Simulation summary

Calculations on K$_{2}$BeSe$_{2}$ (potassium beryllium selenide) (Ibam, orthorhombic) with r2SCAN+rVV10 yield a static dielectric constant ε$_{0}$ of 7.
Calculations on pyrite-type zinc fluoride with r²SCAN yield a compression modulus of 132 GPa. Experiment gives ZnF2 (P42/mnm) a bulk modulus of 105.2 GPa (adiabatic).